P-3m1 CaMg2Bi2(0001) on I-42m Ag2BaGeS4(110) was studied in r²SCAN+rVV10 with HSE06 band edges, where its valence offset (film less substrate) equals 1.48 eV and its conduction offset (film less substrate) equals 0.424 eV.